Simulation summary

| Crystal | Space group | Method | Theoretical bandgap energy [eV] |
|---|---|---|---|
| ZrSe₁₅O₃₂ | Cm, no. 8 | HSE06+D3 | 4.8 |